Calculated properties

- CoGaLiTa (F-43m), (110) surface plane, 6.2-Å-thick slab: r2SCAN mean nearest-neighbour distance 2.451 angstrom, separation of the film's two opposite outermost atomic planes 6.660 angstrom, shortest interatomic distance 2.366 angstrom
- La2Pt6Zn (P-3m1), (0001) surface plane, 12.1-Å-thick slab: r2SCAN mean nearest-neighbour distance 2.644 angstrom, separation of the film's two opposite outermost atomic planes 9.912 angstrom, shortest interatomic distance 2.534 angstrom
- Cu3Ga8Pd2 (Cmmm), (010) surface plane, 18.4-Å-thick slab: r2SCAN mean nearest-neighbour distance 2.505 angstrom, separation of the film's two opposite outermost atomic planes 18.14 angstrom, shortest interatomic distance 2.425 angstrom
- ordered GaP0.5As0.5 (Pca21), (100) surface plane, 10.2-Å-thick slab: HSE06 mean nearest-neighbour distance 2.344 angstrom, separation of the film's two opposite outermost atomic planes 8.911 angstrom, shortest interatomic distance 2.268 angstrom
- cobalt distannide (CoSn2) (I4/mcm), (101) surface plane, 4.1-Å-thick slab: PBEsol mean nearest-neighbour distance 2.602 angstrom, separation of the film's two opposite outermost atomic planes 2.780 angstrom, shortest interatomic distance 2.600 angstrom
- PtTa5 (Cmmm), (010) surface plane, 6.7-Å-thick slab: r2SCAN mean nearest-neighbour distance 2.759 angstrom, separation of the film's two opposite outermost atomic planes 4.408 angstrom, shortest interatomic distance 2.750 angstrom
- Ca6GePd2 (P-62m), (10-10) surface plane, 6.7-Å-thick slab: r2SCAN mean nearest-neighbour distance 2.840 angstrom, separation of the film's two opposite outermost atomic planes 5.568 angstrom, shortest interatomic distance 2.735 angstrom
- GaRhSr (P4/nmm), (100) surface plane, 17.4-Å-thick slab: r2SCAN mean nearest-neighbour distance 2.684 angstrom, separation of the film's two opposite outermost atomic planes 15.64 angstrom, shortest interatomic distance 2.435 angstrom
- AsBi3S3 (P21/m), (010) surface plane, 8.2-Å-thick slab: HSE06 mean nearest-neighbour distance 2.603 angstrom, separation of the film's two opposite outermost atomic planes 6.419 angstrom, shortest interatomic distance 2.489 angstrom
- Ca6SeTe5 (C2/m), (010) surface, 13.2 Å film: HSE06 mean nearest-neighbour distance 3.053 angstrom, separation of the film's two opposite outermost atomic planes 11.39 angstrom, shortest interatomic distance 2.889 angstrom
- alpha-AlLiO6Si2, (001) surface plane, 9.8-Å-thick slab: HSE06 mean nearest-neighbour distance 1.650 angstrom, separation of the film's two opposite outermost atomic planes 9.324 angstrom, shortest interatomic distance 1.552 angstrom
- ordered InP0.5Sb0.5 (I-42d), (110) surface plane, 8.8-Å-thick slab: HSE06 mean nearest-neighbour distance 2.606 angstrom, separation of the film's two opposite outermost atomic planes 7.280 angstrom, shortest interatomic distance 2.510 angstrom
- V2Ti2O7 (C2/m), (010) surface, 4.3 Å film: r2SCAN mean nearest-neighbour distance 1.853 angstrom, separation of the film's two opposite outermost atomic planes 3.107 angstrom, shortest interatomic distance 1.799 angstrom
- GaInNi4Zr2 (P-3m1), (10-10) surface plane, 3.6-Å-thick slab: r2SCAN mean nearest-neighbour distance 2.399 angstrom, separation of the film's two opposite outermost atomic planes 2.298 angstrom, shortest interatomic distance 2.361 angstrom
- CdI2-type cobalt dibromide, 2D form, thickness 1 layer: r2SCAN+rVV10 mean nearest-neighbour distance 2.579 angstrom, separation of the outermost nuclei along the surface normal 2.857 angstrom, a-axis lattice constant 3.719 angstrom
- CdHg2Se5Zn2 (Imm2), (010) surface plane, 4.2-Å-thick slab: HSE06 mean nearest-neighbour distance 2.481 angstrom, separation of the film's two opposite outermost atomic planes 2.671 angstrom, shortest interatomic distance 2.377 angstrom
- BiNa3Sb2Sr3, (10-10) thin film, about 14 Å thick, orientation given in the ordered crystal's axes, with barium in place of the outermost strontium: PBEsol mean nearest-neighbour distance 3.182 angstrom, separation of the outermost nuclei along the surface normal 13.18 angstrom, minimum distance d_min from a substitution site to any atom in the rest of the slab 3.235 angstrom
- Br3FrRb2 (P-3m1), (10-10) surface plane, 4.3-Å-thick slab: HSE06 mean nearest-neighbour distance 3.232 angstrom, separation of the film's two opposite outermost atomic planes 3.815 angstrom, shortest interatomic distance 3.116 angstrom
- Mn2ZnC, (11-20) film, about 8 Å thick (on the ordered crystal's own axes), with Fe for the outermost Mn: PBEsol mean nearest-neighbour distance 2.035 angstrom, separation of the outermost nuclei along the surface normal 7.119 angstrom, minimum distance d_min from a substitution site to any atom in the rest of the slab 1.802 angstrom
- Cu2Ga4NiSr (R-3m), (10-10) surface plane, 4.7-Å-thick slab: r2SCAN mean nearest-neighbour distance 2.491 angstrom, separation of the film's two opposite outermost atomic planes 4.584 angstrom, shortest interatomic distance 2.290 angstrom
- Mg4YPt2 (P42/mnm), (001) surface, 8.9 Å film: r2SCAN mean nearest-neighbour distance 2.675 angstrom, separation of the film's two opposite outermost atomic planes 6.732 angstrom, shortest interatomic distance 2.587 angstrom
- V4W5 (I4/mmm), (110) surface plane, 13.0-Å-thick slab: r2SCAN mean nearest-neighbour distance 2.616 angstrom, separation of the film's two opposite outermost atomic planes 10.75 angstrom, shortest interatomic distance 2.581 angstrom
- MgO5Si2 (Cmcm), (001) surface plane, 4.8-Å-thick slab: HSE06 mean nearest-neighbour distance 1.661 angstrom, separation of the film's two opposite outermost atomic planes 3.938 angstrom, shortest interatomic distance 1.548 angstrom
- Sc4TiSb5, (001) film, about 14 Å thick ({100} on the underlying cubic axes), with Zr for the outermost Sc: PBEsol mean nearest-neighbour distance 2.811 angstrom, separation of the outermost nuclei along the surface normal 11.97 angstrom, minimum distance d_min from a substitution site to any atom in the rest of the slab 2.763 angstrom
- LaSc2Y2 (P4/mbm), (100) surface plane, 9.1-Å-thick slab: r2SCAN mean nearest-neighbour distance 3.255 angstrom, separation of the film's two opposite outermost atomic planes 7.821 angstrom, shortest interatomic distance 3.063 angstrom
- Ca5O6Zn (C2/m), (010) surface plane, 14.9-Å-thick slab: HSE06 mean nearest-neighbour distance 2.247 angstrom, separation of the film's two opposite outermost atomic planes 13.17 angstrom, shortest interatomic distance 2.005 angstrom
- HfPd2Pt (I4/mmm), (100) surface plane, 9.9-Å-thick slab: r2SCAN mean nearest-neighbour distance 2.733 angstrom, separation of the film's two opposite outermost atomic planes 7.935 angstrom, shortest interatomic distance 2.668 angstrom
- CdPSb (C2), (100) surface plane, 6.6-Å-thick slab: HSE06 mean nearest-neighbour distance 2.539 angstrom, separation of the film's two opposite outermost atomic planes 5.843 angstrom, shortest interatomic distance 2.181 angstrom
- Ca8Mg2Rh, (001) thin film, about 13 Å thick, orientation given in the ordered crystal's axes, with barium in place of the outermost calcium: PBEsol mean nearest-neighbour distance 3.091 angstrom
- ordered Hf0.5Zr1.5Pd (P4mm), (110) surface plane, 7.0-Å-thick slab: r2SCAN mean nearest-neighbour distance 2.774 angstrom, separation of the film's two opposite outermost atomic planes 4.769 angstrom, shortest interatomic distance 2.659 angstrom
- AuCuIn (I4mm), (100) surface, 8.5 Å film: r2SCAN mean nearest-neighbour distance 2.712 angstrom, separation of the film's two opposite outermost atomic planes 7.100 angstrom, shortest interatomic distance 2.634 angstrom
- Al5GaNi6 (Cmmm), (010) surface plane, 18.3-Å-thick slab: r2SCAN mean nearest-neighbour distance 2.457 angstrom, separation of the film's two opposite outermost atomic planes 16.48 angstrom, shortest interatomic distance 2.386 angstrom